Computed values

rev-vdW-DF2 run on reaction Ir(EtCp)* + O* → Ir(cyclo[C(CH2CH2)CHCHCHCH])* + OH* on Ir(100) (remark: this method puts whole depositions too far uphill; an adsorbate's ring lies on the surface, and has nearly left its metal) finished: reaction energy E_rxn, non-interacting separate adsorbates = -0.53 eV
r2SCAN on r2SCAN+rVV10 geometries run on amorphous HfO₂ with 6.7 OH groups/nm², C atom (bonded to 2 H, N and C; one of 2 alike) of intact adsorbed HNEt2, at a coverage of 0.84/nm² (remark: one small patch, and a learned potential made the glass) finished: C Bader charge (ground state) = 0.34 e, Bader charge of C with the core hole (hole charge included) = -0.79 e, Bader electrons gained by the adsorbate upon core-hole creation (overestimates the charge transfer) = 0.12
harmonic transition-state theory on RPBE//rev-vdW-DF2 run on surface reaction COOH_ads → CO_ads + OH_ads at the Al/Ru-terminated (110) surface of RuAl (remark: the saddle is mainly another motion than the bond's breaking) finished: log10 of the forward rate coefficient in s⁻¹ at 200 °C = 7.5, log10 of the forward rate coefficient in s⁻¹ at 300 °C = 8.4, log10 of the forward rate coefficient in s⁻¹ at 400 °C = 9.0, log10 kb (s⁻¹ per site, unit coverages) at 300 °C = -4.0
HSE06 ΔSCF on r2SCAN+rVV10 geometries run on hydroxylated (1̄11) surface of monoclinic ZrO₂ with 4.5 bridging OH groups per nm², N atom (bonded to 2 C and Hf; one of 2 alike) of intact adsorbed Hf(NMe2)4, at a coverage of 0.75/nm² (remark: not checked against measurements; a bond of the surface opens) finished: N 1s binding energy minus that of N bonded to 2 C and one Hf in Hf(NMe2)4 gas = -0.80 eV
r2SCAN+rVV10 on rev-vdW-DF2 geometries run on bare Pt(111), ordered monolayer of the carboxylic acid C12H24O3 (R-COOH → RCOO* + ½ H2, R = 11-hydroxyundecyl), 5 molecules per nm², 1 per cell (remark: this kind of calculation missed its lab check; such changes were mostly too negative) finished: overlayer-induced change in work function ΔW = -2.94 eV
r2SCAN+rVV10 run on H–Si(100)(2×1) with one Si–H bond per dimer atom, band of the Si-H stretch of SiH bonded to three Si (the lower in wavenumber of 2 such; one mode per cell) at the reacting site after the step Si-H* + Mo(NtBu)2(NMe2)2 → Si-Mo(NtBu)2(NMe2)* + HNMe2, slab model with a cell area of 1.2 nm² (remark: not checked against measurements; the product may have lower forms) finished: infrared intensity per cell for polarization perpendicular to the surface = 15 km/mol
LDA on r2SCAN+rVV10 geometries run on shorted metal-ferroelectric-metal structure of Pca2_1 Hf₀.₅Zr₀.₅O₂(001) with W(110) as top and bottom electrodes, t = 8 cation planes, ordered alloy, bcc W lattice-matched to the film by strain, abrupt single-domain model, P counted from cubic fluorite and pointing bottom to top, interstitial O between planes 7 and 8 (cation planes, from the bottom), one per 79 Å² of interface, uncharged cell (remark: not checked against measurements) finished: formation energy of the inserted oxygen atom relative to O₂ at 0 K, uncorrected = -2.87 eV
optB88-vdW//rev-vdW-DF2 run on reaction RuF* → Ru* + F* on Ru/Si-terminated CsCl-type RuSi(110) precovered with 4.1 F per nm², periodic surface cell of 0.97 square nanometres (remark: this method puts whole depositions too far uphill; the surface itself rearranges) finished: reaction energy E_rxn, non-interacting separate adsorbates = 0.09 eV
HSE06 run on C_O near the a-HfO₂/a-In₃GaZn₂O₈ interface, 0.5 Å from interface 1 on the amorphous In₃GaZn₂O₈ side (remark: one site in one model; a metastable level; the glass itself may hold the carrier; includes a wider rearrangement of the stack; this method missed its lab check) finished: Et − Ev (+3/+2), a-In₃GaZn₂O₈ = 1.65 eV
optB86b-vdW on r2SCAN geometries run on Ti3SiC2 (P63/mmc), Ta migration by the vacancy mechanism, starting from Ta on Si's site and a vacancy of Si, whose lowest pair has Ta moved to Ti's site (remark: the same calculation in r2SCAN missed its lab check; diffusion in real samples may be far faster) finished: Q with thermal equilibrium vacancies (relative to bulk Si) = 3.33 eV
G₀W₀@r2SCAN + r2SCAN+rVV10 relaxation energies run on BiSbTe3 (P2/m), Pt on Bi's site, an ordered alloy (remark: an unsure finite-size correction; spin-orbit coupling matters here, and is left out; less sure for a partly filled d or f shell; a charge may not be stable; not converged with the cell's size; not checked against measurements) finished: ε(+/0) − Ev = 0.34 eV, ε(0/−) − Ev = 0.38 eV
r2SCAN+rVV10 run on diamond(111), with one H on each top C atom, after adsorbing 1.1 O per nm², removal of one surface atom as CO(g), in-plane supercell area: 0.88 nm2 (remark: not checked against measurements; an upper bound) finished: energy required for removal at the least strongly held site found, any ligands being taken from the surface = 4.93 eV
HSE06 ΔSCF on r2SCAN+rVV10 geometries run on bare a-Al₂O₃ surface, C atom (bonded to 3 H and Si; one of 3 alike) of intact adsorbed SiMe3(NMe2), at a coverage of 0.90/nm² (remark: not checked against measurements; one small patch, and a learned potential made the glass; at best metastable, as a reacted form is lower) finished: C 1s core-level shift relative to C bonded to 3 H and one Si in gas-phase SiMe3(NMe2) = 0.61 eV
r2SCAN molecular dynamics run on amorphous SiO2 with 4.1 Si-CH3 per nm², one impact of a neutral 25 eV Kr atom, incident along the normal, on a line that passes 0.98 Å from H 1.2 Å above the top and 1.54 Å from H 1.4 Å above the top, slab at 0 K (remark: the total energy wasn't well conserved; one trajectory, not a mean; a learned potential made the glass) finished: highest recoil energy among the slab's oxygen atoms = 0.56 eV, highest recoil energy among the slab's silicon atoms = 2.04 eV, highest recoil energy among the slab's carbon atoms = 2.50 eV, highest recoil energy among the slab's hydrogen atoms = 0.63 eV
ωB97X-D3(BJ) run on gas-phase abstraction Pt(CH3)2(cod) + Br → Pt(CH2)(CH3)(cod) + HBr, cod: 1,5-cyclooctadiene finished: partial atomic charge (Hirshfeld) on Pt in product 1 = 0.35 e, Br-H distance (new bond, second product) = 1.42 Å, Mayer bond order of the new Br-H bond in the second product = 0.99, net charge on Br in the second product from Hirshfeld population analysis = -0.10 e
HSE06//r2SCAN+rVV10 run on InP (110) surface, bare before adsorption, with 5.4 × 10¹⁴ Br atoms/cm² adsorbed, removal of one surface atom as InBr3(g), in-plane supercell area: 1.47 nm2 (remark: not checked against measurements; a rebuilt layer, which a real surface needn't reach; an upper bound) finished: energy required for removal at the least strongly held site found, any ligands being taken from the surface = 2.37 eV
r2SCAN + transition-state theory run on H interstitial in amorphous In-Ga-Zn-O (In:Ga:Zn = 1:4:1), simulation cell of 174 atoms, sample ID 5 (remark: a learned potential made the glass; the activation energy is too high, to judge by measurements) finished: Arrhenius Ea of defect diffusivity D, charge +1, 100–400 °C = 1.36 eV, log10 of the diffusion prefactor in cm²/s (charge +1, 100 to 400 °C) = -1.0
r2SCAN+rVV10 on r2SCAN geometries run on extra scandium atom in fluorosilicate glass (SiOF) with F content of 7%, total charge +1, EF halfway between the band edges, sample mean over cells with the metal at each cell's lowest-energy site (remark: not checked against measurements; the glass is a bond-switching model) finished: solution energy relative to bulk Sc = -0.95 eV, solution energy referenced to the isolated Sc atom = -5.15 eV
rev-vdW-DF2 run on bond cleavage in HCHO* yielding HCO* and H* on the (0001) facet of Ru after preadsorption of 1.9 C5H4Et per nm², periodic surface cell of 1.59 square nanometres (remark: not checked against measurements; an adsorbed state may be short-lived) finished: reaction energy E_rxn, non-interacting separate adsorbates = -0.29 eV
PBEsol run on Ag (Fm3̄m), vacancy-mediated Nb diffusion on the Ag sublattice, path: the lowest for long-range travel (remark: a rival form or path lies close; this method missed its lab check) finished: minimum eigenvalue of ΔPij = Pij(saddle) − ⟨Pij(ground state)⟩, averaged over orientations, P being the elastic dipole tensor (positive for expansion) = -2.4 eV, intermediate principal value of the saddle-point elastic dipole tensor relative to the orientation-averaged ground state (positive = expansive) = 0.0 eV, largest eigenvalue of ΔPij = Pij(saddle) − ⟨Pij(ground state)⟩ averaged over orientations (positive for lattice expansion) = 6.3 eV
r2SCAN+rVV10 run on β-Si3N4(0001) with 6.0 Cl and 6.0 NH per nm², etch step (*N)2(*NH)SiCl + HF(g) + NH3(g) → (*N)2SiClF + *NH2 + NH3(g) (HF breaking the Si-N back bond (to *NH), with NH3 as the proton's relay), 1.50 nm² cell (remark: other bonds change too; the saddle may be that of another motion) finished: zero-point correction to the activation barrier (from an intermediate) = 0.02 eV, ZPE correction to the transition-state energy relative to the separated reactants = 0.18 eV
HSE06 run on rhombohedral perovskite LaAlO₃, Hf–N complex (Hf_Al–N_O), lowest-energy structure taken separately for each charge (remark: rough, as the host's stress is far from linear; not checked against measurements) finished: hydrostatic strain-induced shift in formation energy for charge state q = 0 at ΔV/V = -1.5% = 347 meV, hydrostatic strain-induced shift in formation energy for charge state q = 0 at ΔV/V = +1.5% = -330 meV, change in defect formation energy at +2% biaxial strain in the (001) plane for charge state 0 = -685 meV, change in defect formation energy at -1% strain under uniaxial stress along [100] for charge state 0, most favorable orientation = 16 meV, change in defect formation energy at +1% strain under uniaxial stress along [100] for charge state 0, most favorable orientation = -110 meV
r²SCAN run on polar orthorhombic (Pca21) HfO2 with La on 3.12% of the cation sites and H on 1.56% of the anion sites, stress-free, one quasi-random Hf31LaO63H cell, uniform polarization reversal with oxygen crossing the cation planes, through Pbcm (remark: not checked against measurements) finished: polarization reversal barrier = 177.0 meV per formula unit, total energy change on polarization reversal with the dopant configuration frozen = -0.1 meV per formula unit, Psp (half the switching charge along c) = 68.6 μC cm⁻²
rev-vdW-DF2//r2SCAN+rVV10 run on bare GaN(10-10), reaction InMe3 → InMe2* + Me* (dissociative adsorption), computational cell spanning 0.99 nm^2 (remark: not checked against measurements) finished: initial-state adsorption energy ΔE_ads (negative if energetically favourable) = -1.50 eV, ΔE from reactants at infinite separation to product = -2.36 eV, reaction energy from the separated reactants to the product, at the best site found = -2.45 eV